Calculated properties

When Na5Ba2MnSi2 (sodium barium manganese silicide) [Amm2] is calculated with r2SCAN, the formation energy is -0.21 eV per atom.

When Ni2Sc3B2N3 [I4/mmm] is calculated with r2SCAN, the formation energy is -1.41 eV per atom.

We ran r2SCAN on the Zr-Ir compound Zr3Ir [Pm-3n] and found that its formation energy is -0.47 eV per atom.

We ran r2SCAN+U on CaMoF6 (calcium molybdenum fluoride) [R-3] and found that its formation energy is -3.31 eV per atom.